Computed values

crystal; symmetry; method; computed band gap [eV]
Nb4Mn5Al; P4/mmm; hybrid DFT (HSE06); 0.00